Computed values

r2SCAN+rVV10 gives H2 adsorbed on Si(100)-(2×1), with one H on each dimer atom, carrying the product of Mo(C6H6)2 → Mo(C6H6)* + C6H6 (lateral cell area: 1.18 nm²) (remark: a bond of the adsorbed molecule is much longer than in the gas; the precursor's own reaction is doubtful) a shortest distance from the molecule's H to the surface's Mo of 1.77 Å and an elongation of the molecule's most stretched H-H bond on adsorption of 22 %.